Computed values

At the BEEF-vdW level, β-Ni2P2O7 (110) (slab thickness = 9.9 Å) (remark: not the ground state) shows a largest spin moment on one atom of 1.654 μB.